First-principles data

r2SCAN+rVV10 predicts that the band of the rock of CH3 bonded to N (the 3rd highest in wavenumber of 3 such; 2 modes per cell) at the reacting site before the step O-Hf(C5H5)(NMe2)(OH)* + H2O → O-Hf(C5H5)(OH)2* + HNMe2 (earlier: HfCp(NMe2)3 binds at O-H and loses NMe2 as HNMe2, then H2O replaces the grafted group's NMe2 with OH, releasing HNMe2) on α-cristobalite SiO2(101) with 4.9 single silanols per nm² (1.6 nm² cell) (remark: such values missed their lab check in r2SCAN+rVV10) has an intensity-weighted harmonic frequency ΣI_iω_i/ΣI_i of 1077 cm^-1 and a harmonic frequency with H replaced by D of 832 cm^-1.